1. non-crystalline InGaZnO4 formed by cooling at 3 kelvin per picosecond, Ga atom (neighbours O at 1.89, 1.90, 2.00 and 2.13 Å; H at 1.64 Å; nearest metal Zn at 2.87 Å; 1.64 Å from the defect) at interstitial H (charge -1; as H on metal; nearest metals Ga at 1.6 Å, Zn at 1.8 Å, Zn at 2.5 Å, Ga at 2.6 Å and Zn at 2.7 Å): LAK ΔSCF on r2SCAN geometries (remark: not checked against measurements; a learned potential made the glass; usually not the lowest form at this charge; without the cell's charged background, about 0.2 eV higher per unit of positive charge) Ga 2p chemical shift in binding energy, referenced to the average of all Ga sites in the defect-free film -0.16 eV
2. amorphous Ga2O3, Ga atom (neighbours O at 1.85, 1.86 and 1.88 Å; H at 1.59 Å; nearest metal Ga at 3.03 Å; 1.59 Å from the defect) at an O vacancy holding one H (charge -1; as H on metal; the missing O was bonded to 3 Ga; nearest metals Ga at 1.3 Å, Ga at 1.8 Å, Ga at 2.5 Å, Ga at 3.0 Å and Ga at 3.1 Å): LAK ΔSCF on r2SCAN geometries (remark: not checked against measurements; a learned potential made the glass; metals trap two of the electrons, and in HSE06 such forms are almost never as stable as charge +1; without the cell's charged background, about 0.2 eV higher per unit of positive charge) Ga 2p chemical shift in binding energy, referenced to the average of all Ga sites in the defect-free film 0.22 eV